[HSE06] c-BN, Br hopping between interstitial positions, path: the lowest for long-range travel, charge -1 (remark: a rival form or path lies close; not checked against measurements): volume of migration, defined as +∂Em/∂p = -2.3 Å³, strain derivative of the migration barrier for biaxial strain in the (001) plane (tensile positive), minimum over orientations = 51 meV/%, highest slope of migration energy vs. tensile biaxial strain in the (001) plane among hop orientations = 117 meV/%, minimum strain derivative of the migration barrier over orientations, uniaxial stress along [110] (tensile strain positive) = -93 meV/%, (∂Em/∂ε)_max over orientations, uniaxial stress along [110], tension positive = 145 meV/%
[PBEsol] rock-salt MgO, S hopping between interstitial positions, path: the lowest for long-range travel, charge 0 (remark: a rival form or path lies close; not checked against measurements): volume of migration, defined as +∂Em/∂p = 0.0 Å³, strain derivative of the migration barrier for biaxial strain in the (001) plane (tensile positive), minimum over orientations = -153 meV/%, highest slope of migration energy vs. tensile biaxial strain in the (001) plane among hop orientations = 76 meV/%, minimum strain derivative of the migration barrier over orientations, uniaxial stress along [110] (tensile strain positive) = -153 meV/%, (∂Em/∂ε)_max over orientations, uniaxial stress along [110], tension positive = 36 meV/%
[r2SCAN] cubic Sc2O3, diffusion of the Ti_Sc-V_Sc complex, path: the lowest for long-range travel, charge -2 (remark: a rival form or path lies close; not checked against measurements): volume of migration, defined as +∂Em/∂p = 5.4 Å³, strain derivative of the migration barrier for biaxial strain in the (001) plane (tensile positive), minimum over orientations = -268 meV/%, highest slope of migration energy vs. tensile biaxial strain in the (001) plane among hop orientations = 45 meV/%, minimum strain derivative of the migration barrier over orientations, uniaxial stress along [110] (tensile strain positive) = -161 meV/%, (∂Em/∂ε)_max over orientations, uniaxial stress along [110], tension positive = 50 meV/%
[HSE06] zircon (ZrSiO4), Au hopping between interstitial positions, path: the lowest for long-range travel along one line, charge -1 (remark: a rival form or path lies close; not checked against measurements): volume of migration, defined as +∂Em/∂p = 2.5 Å³, slope of migration energy vs. tensile biaxial strain in the (001) plane = -108 meV/%, minimum strain derivative of the migration barrier over orientations, uniaxial stress along [100] (tensile strain positive) = -122 meV/%, (∂Em/∂ε)_max over orientations, uniaxial stress along [100], tension positive = 19 meV/%
[HSE06] zircon-type HfSiO4, Al hopping between interstitial positions, path: the lowest for long-range travel, charge +1 (remark: a rival form or path lies close; not checked against measurements): volume of migration, defined as +∂Em/∂p = -1.7 Å³, slope of migration energy vs. tensile biaxial strain in the (001) plane = -2 meV/%, minimum strain derivative of the migration barrier over orientations, uniaxial stress along [100] (tensile strain positive) = -6 meV/%, (∂Em/∂ε)_max over orientations, uniaxial stress along [100], tension positive = 4 meV/%
[HSE06] hexagonal La2O3 (P-3m1), S hopping between interstitial positions, path: the lowest for long-range travel within one plane, charge +2 (remark: a rival form or path lies close; not checked against measurements): volume of migration, defined as +∂Em/∂p = 9.8 Å³, slope of migration energy vs. tensile biaxial strain in the (001) plane = 19 meV/%, minimum strain derivative of the migration barrier over orientations, uniaxial stress along [100] (tensile strain positive) = -122 meV/%, (∂Em/∂ε)_max over orientations, uniaxial stress along [100], tension positive = 66 meV/%